{"compound": "Y₃ZnN", "space_group": "Pm3̄m", "system": "(210) surface plane", "method": "r²SCAN", "E_surf [J m-2]": 1.35}
{"compound": "Nb₂Si", "space_group": "I4/mcm", "method": "r²SCAN", "shear modulus [GPa]": 108, "Young modulus [GPa]": 274}
{"compound": "ZnGeO3", "space_group": "Pnma", "method": "r²SCAN+rVV10", "mean atomic volume [Å^3/atom]": 9.2}
{"compound": "Hf₃SiO₈", "space_group": "P4̄3m", "method": "HSE", "theoretical min. direct gap [eV]": 6.08, "density [g cm⁻³]": 9.21, "formation energy with respect to competing phases [meV atom⁻¹]": 76}
{"compound": "V₃MoO₆", "space_group": "R3", "method": "r²SCAN+U", "lowest optic-mode frequency ω_opt,min [cm-1]": 205}
{"compound": "Fe₅Ga₂Si", "space_group": "I4/mmm", "method": "r²SCAN", "mean atomic volume [Å^3/atom]": 12.2}
{"compound": "alpha-Ta₂C", "method": "Eliashberg theory (on r²SCAN's linear response, with PBEsol's spin-orbit correction)", "γ (r2SCAN, with SOC correction if any) [mJ/(mol K²)]": 1.68, "anisotropic Migdal–Eliashberg critical temperature T_c (r²SCAN, SOC-corrected where applicable) [K]": 0.0, "λ": 0.18, "isotropic Eliashberg T_c [K]": 0.0, "λ × mean-squared phonon energy from r2SCAN (SOC correction included, if any) [meV²]": 245, "logarithmic moment ω_log of the Eliashberg spectral function at the r2SCAN level, after any spin-orbit correction [meV]": 20.9, "lab value": "superconducting temperature = 3.26 K"}
{"compound": "wurtz-stannite Cu₂HgSiS₄", "method": "r²SCAN", "electronic part of the relative permittivity at the r²SCAN level": 8.06}
{"compound": "NaSbI₄", "space_group": "C2/m", "method": "r²SCAN+rVV10", "net magnetization [μB/atom]": 0.00}
{"compound": "Mn₃FeGe₂", "space_group": "Amm2", "system": "gap: HSE06, wavelength: 365, period: 100, width: 30, height: 150", "method": "r²SCAN, with independent particles", "film refractive index at 365 nm": 2.61, "k (film, λ = 365 nm)": 2.46}
{"compound": "Sb5Se5S2", "space_group": "C2/m", "method": "r²SCAN+rVV10", "net magnetization [μB/atom]": 0.00}
{"compound": "Tb", "space_group": "P6₃/mmc", "method": "Meep, on r²SCAN", "polarization extinction ratio (PER) of the wire grid at 365 nm [dB]": 25.2, "WGP transmittance at 365 nm [%]": 68}
{"compound": "monoclinic Ga₂Se₃", "method": "HSE06, on the structure from r²SCAN", "high-frequency dielectric constant (HSE06)": 6.61, "lab value": "Ga2Se3 (phase not stated): electronic permittivity = 8.9"}
{"compound": "LaCoTeO₆", "space_group": "P3̄1c", "method": "r²SCAN+U", "shear modulus [GPa]": 63, "Young modulus [GPa]": 167}
{"compound": "NaV(HAsO₄)(AsO₄)", "space_group": "Pc", "method": "r²SCAN+U", "mean atomic volume [Å^3/atom]": 11.7}
{"compound": "ZnAl₂O₄ spinel", "space_group": "Fd3̄m", "method": "r²SCAN", "high-frequency relative permittivity": 3.22, "wavenumber of the lowest optical phonon at the Γ point [cm-1]": 193, "top of the phonon spectrum at Γ with the LO–TO correction applied [cm-1]": 830}